Simulation summary

Crystal & Space group & Method & Lowest optical phonon at the zone centre (negative if imaginary) [cm⁻¹] \\
\hline
MgHg2Te3 & Imm2 & DFT (PBEsol) & 23.59 \\